DFT results

| Formula | Symmetry | System | Theory | Remark | Result |
|---|---|---|---|---|---|
| L12 FePt3 | Pm-3m | Si substituting for Fe, 1 in 8 | WC | not the ground state | average DOS within approximately ±0.4 eV of the Fermi level 1.039 states/eV per atom; spin polarization near the Fermi level -34.70 %; total spin magnetic moment of the cell 29.59 μB; maximum spin magnetic moment on a single atom 3.228 μB |
| NiAs-type IrSn | - | Co-for-Sn substitution, 16.7% Co | PBEsol | - | average DOS within approximately ±0.4 eV of the Fermi level 0.728 states/eV per atom; spin polarization near the Fermi level -27.16 %; total spin magnetic moment of the cell 2.808 μB; maximum spin magnetic moment on a single atom 2.041 μB |
| HfCrCo | Amm2 | - | HSE06 | - | average DOS within approximately ±0.4 eV of the Fermi level 0.601 states/eV per atom |
| Hf₄AuZnC₂ | P6̄m2 | - | r²SCAN+D3(BJ)-ATM | - | average DOS within approximately ±0.4 eV of the Fermi level 0.544 states/eV per atom |
| Pt₇PdGe₂Si₆ | Pm | neutral missing Pt atom (site 4 of 7), 32-atom cell | HSE06 | - | average DOS within approximately ±0.4 eV of the Fermi level 0.211 states/eV per atom |
| PdNi₂S₄ | I4₁/amd | Zn-for-Ni substitution, 1 in 8 | optB88-vdW | - | average DOS within approximately ±0.4 eV of the Fermi level 0.547 states/eV per atom |
| Ca₃Au₂AgIn₃ | P31m | neutral Au antisite on the In site, 27-atom cell | r2SCAN | - | average DOS within approximately ±0.4 eV of the Fermi level 0.472 states/eV per atom |
| Ru2CoNi2Al5 | P4mm | neutral Ni vacancy (14-fold site), 40-atom cell | OFR2 | - | average DOS within approximately ±0.4 eV of the Fermi level 0.454 states/eV per atom |